DFT results

formula & system & theory & remark & result \\
\hline
the reaction Mo((CH3)3CN)2(N(CH3)2)2* → Mo(CH3C(CH2)(CH3)N)((CH3)3CN)(N(CH3)2)2* + H* on Mo(110) precovered with 24.0 B per nm² & 1.75 nm² cell & rev-vdW-DF2 & this method missed its lab check on clean surfaces' barriers; the barrier may be far too high, as the path may not begin at the reactant's lowest pose; the search may have missed a lower arrangement of the layer & energy barrier for the surface reaction from the adsorbed initial state 1.81 eV \\
reaction Ru(chd)(CO)3* → Ru(CO)3* + chd* on Ru(10-15) precovered with 11.8 H per nm² & 1.69 nm² cell, chd: 1,3-cyclohexadiene & RPBE//rev-vdW-DF2 & an adsorbed state may be short-lived; DFT didn't follow the whole path; the reactant is unbound in this method, so this means little & energy barrier for the surface reaction from the adsorbed initial state 0.99 eV \\
the reaction cyclo[CCCCHCHCH]* → CCHCHCHCC* on Rh(100) & - & RPBE//rev-vdW-DF2 & - & energy barrier for the surface reaction from the adsorbed initial state 0.67 eV \\
elementary step NH3* → NH2* + H* on D0₂₃-type ZrAl3(110) with Al termination & - & optB88-vdW//rev-vdW-DF2 & the same calculation in rev-vdW-DF2 missed its lab check & energy barrier for the surface reaction from the adsorbed initial state 1.00 eV; transition-state energy relative to the gas-phase reactant 0.08 eV \\
reaction AlH3(N(CH3)3)* → AlH2(N(CH3)3)* + H* on Al/Ni-terminated NiAl(110) precovered with 3.7 (Cp) per nm² & 1.64 nm² surface supercell & RPBE//rev-vdW-DF2 & the layer rearranges into a higher form than its reference, and a lower one may exist; the reactant is unbound in this method, so this means little & energy barrier for the surface reaction from the adsorbed initial state 0.11 eV \\
the reaction CCHCHC(C)C* → CCHCHCC* + C* on Ir(211) precovered with 3.7 O per nm² & 1.09 nm² cell & RPBE//rev-vdW-DF2 & the layer rearranges into a higher form than its reference, and a lower one may exist & energy barrier for the surface reaction from the adsorbed initial state 1.42 eV; Ea of the reverse step, with the products adsorbed apart as the reference 1.71 eV; ΔEa,app (covered − clean), with gas-phase reference states 1.65 eV \\
the reaction Ru(Me-amd)2(CO)2* → Ru(Me-amd)(CO)2* + Me-amd* on Al-terminated RuAl(100) precovered with 14.9 Al per nm² & 1.61 nm² cell, Me-amd: N,N'-dimethylacetamidinate & RPBE//rev-vdW-DF2 & the surface itself rearranges; the layer is metastable; DFT didn't follow the whole path; the reactant is unbound in this method, so this means little & energy barrier for the surface reaction from the adsorbed initial state 1.53 eV \\